Calculated properties

Task: estimate the r2SCAN ΔSCF result for an In atom (neighbours O at 2.05, 2.07, 2.08, 2.20 and 2.29 Å; nearest metal Zn at 3.15 Å; 2.67 Å from the defect) at interstitial H (charge +1; as a hydroxyl; nearest metals In at 2.5 Å, In at 2.7 Å, In at 2.7 Å, Zn at 2.7 Å and Ga at 2.7 Å) in a-InGaZnO₄ model prepared by cooling at 3 K/ps (remark: not checked against measurements; a learned potential made the glass; without the cell's charged background, about 0.2 eV higher per unit of positive charge).
Answer: core-electron binding energy shift ΔCEBE of In 3d from the In mean in the defect-free film 0.43 eV